Calculated properties

Task: estimate the HISS result for a Si dangling bond (backed by two Si and one Ge, a centre of the Pb family) near the interface of SiO$_2$ on strained Si$_{0.75}$Ge$_{0.25}$(001), lattice-matched in-plane to Si (0.9 Å into the Si0.75Ge0.25 from interface 1, total charge 0, reaction: Si• + H2S → Si-SH + H) (remark: one path at one site in one model; the bonds that change differ from those named; the released atom ends up bonded, not free; an end point may not be fully relaxed; not checked against measurements).
Answer: ΔE$_{IS}$ vs. DB⁰ + H$_2$S(g) 0.62 eV, apparent activation energy relative to the separated neutral dangling bond and gas-phase H$_2$S 1.16 eV and formation energy of the final state from the neutral dangling bond and gas-phase H$_2$S 0.14 eV